Compound  Space group  System  Functional  Remark  Result
Heusler MgNi2Sn  -  r2SCAN-relaxed structure  HSE06 + Boltzmann transport with a constant mean free path  the same calculation in r2SCAN missed its lab check  effective carrier density derived from the magnitude of the averaged Hall coefficient at 295 K 9.87 ×10²² cm⁻³; μ_Hall/ℓ (T = 295 K, MFP ℓ in nm) 0.772 cm² V⁻¹ s⁻¹
ScRu6P4  P-6m2  r2SCAN-relaxed structure  LAK + Boltzmann transport with a constant mean free path  the same calculation in r2SCAN missed its lab check; so anisotropic that a polycrystal's value can lie far from the mean  effective carrier density derived from the magnitude of the averaged Hall coefficient at 295 K 7.54 ×10²² cm⁻³; μ_Hall/ℓ (T = 295 K, MFP ℓ in nm) 0.409 cm² V⁻¹ s⁻¹
Li3In2  R-3m  r2SCAN-relaxed structure  r²SCAN with spin–orbit coupling + Boltzmann transport with a constant mean free path  the same calculation in r2SCAN missed its lab check  effective carrier density derived from the magnitude of the averaged Hall coefficient at 295 K 1.73 ×10²² cm⁻³; μ_Hall/ℓ (T = 295 K, MFP ℓ in nm) 2.07 cm² V⁻¹ s⁻¹
Nb5N6  P63/mcm  r2SCAN-relaxed structure  HSE06 + Boltzmann transport with a constant mean free path  the same calculation in r2SCAN missed its lab check  effective carrier density derived from the magnitude of the averaged Hall coefficient at 295 K 1.94 ×10²² cm⁻³; μ_Hall/ℓ (T = 295 K, MFP ℓ in nm) 1.73 cm² V⁻¹ s⁻¹
Lu2ReC2  Pnma  r2SCAN structure, axes b < a < c  r²SCAN + Boltzmann transport with a constant mean free path  this method missed its lab check  effective carrier density derived from the magnitude of the averaged Hall coefficient at 295 K 1.71 ×10²² cm⁻³; μ_Hall/ℓ (T = 295 K, MFP ℓ in nm) 1.48 cm² V⁻¹ s⁻¹
MgPd2  Pnma  r²SCAN meta-GGA geometry, axes labelled c, a, b from longest to shortest  HSE06 + Boltzmann transport with a constant mean free path  the same calculation in r2SCAN missed its lab check; so anisotropic that a polycrystal's value can lie far from the mean  effective carrier density derived from the magnitude of the averaged Hall coefficient at 295 K 2.10 ×10²² cm⁻³; μ_Hall/ℓ (T = 295 K, MFP ℓ in nm) 1.69 cm² V⁻¹ s⁻¹
LaCu4P3  P4/nmm  r2SCAN-relaxed structure  r²SCAN + Boltzmann transport with a constant mean free path  this method missed its lab check  effective carrier density derived from the magnitude of the averaged Hall coefficient at 295 K 0.554 ×10²² cm⁻³; μ_Hall/ℓ (T = 295 K, MFP ℓ in nm) 3.45 cm² V⁻¹ s⁻¹
HfNiAl  P-62m  r2SCAN structure  LAK + Boltzmann transport with a constant mean free path  the same calculation in r2SCAN missed its lab check; so anisotropic that a polycrystal's value can lie far from the mean  effective carrier density derived from the magnitude of the averaged Hall coefficient at 295 K 0.167 ×10²² cm⁻³
Ti2AlN  P63/mmc  r2SCAN structure  r²SCAN + Boltzmann transport with a constant mean free path  this method missed its lab check; the bands' parts of the mean Hall coefficient nearly cancel, so unequal scattering could change even its sign  effective carrier density derived from the magnitude of the averaged Hall coefficient at 295 K 6.55 ×10²² cm⁻³; μ_Hall/ℓ (T = 295 K, MFP ℓ in nm) 0.692 cm² V⁻¹ s⁻¹
MgGa  I41/a  r2SCAN-relaxed structure  LAK + Boltzmann transport with a constant mean free path  the same calculation in r2SCAN missed its lab check  effective carrier density derived from the magnitude of the averaged Hall coefficient at 295 K 3.39 ×10²² cm⁻³; μ_Hall/ℓ (T = 295 K, MFP ℓ in nm) 1.13 cm² V⁻¹ s⁻¹
Zr5Sb3P  P63/mcm  r2SCAN-relaxed structure  r²SCAN + Boltzmann transport with a constant mean free path  this method missed its lab check  effective carrier density derived from the magnitude of the averaged Hall coefficient at 295 K 1.07 ×10²² cm⁻³; μ_Hall/ℓ (T = 295 K, MFP ℓ in nm) 3.01 cm² V⁻¹ s⁻¹
LuHCl  R-3m  r2SCAN structure  HSE06 + Boltzmann transport with a constant mean free path  the same calculation in r2SCAN missed its lab check; without dispersion, so weakly bound layers or chains may lie too far apart; so anisotropic that a polycrystal's value can lie far from the mean  effective carrier density derived from the magnitude of the averaged Hall coefficient at 295 K 0.0814 ×10²² cm⁻³; μ_Hall/ℓ (T = 295 K, MFP ℓ in nm) 8.32 cm² V⁻¹ s⁻¹